1. NH₂ adsorbate on Ge(111) with a complete Ge–H termination layer, coverage 0.80 per nm², reacted: NH3 (with H from the surface, unbound): rev-vdW-DF2//r2SCAN+rVV10 (remark: not checked against measurements; other products may be lower) reaction energy for chemisorption from the gas, with reaction at the surface (negative = exothermic) -2.09 eV